Task: estimate the rev-vdW-DF2 result for dissociation of adsorbed cyclo[CCH2CH2CH(O)CHCH2CH2CH] into cyclo[CCH(O)CH2CH2CCHCH2CH2]* and H* on Ru(0001) (remark: not checked against measurements).
Answer: reaction energy relative to isolated adsorbed species, without coadsorbate interactions -0.22 eV

Task: estimate the r²SCAN+rVV10//rev-vdW-DF2 result for the reaction CH3N* → CH3* + N* on Mo(110) (remark: not checked against measurements).
Answer: reaction energy relative to isolated adsorbed species, without coadsorbate interactions -0.64 eV